Formula; Symmetry; Functional; Remark; Mixing enthalpy with respect to C2/c RbAgSeTe2 and C2/c NaAgSeTe2 [meV per atom]
ordered Rb0.5Na0.5AgSeTe2; No. 5; PET-OMat-S (machine-learned potential); doubtful: the cell and its end members may not have kept one structure; 9.240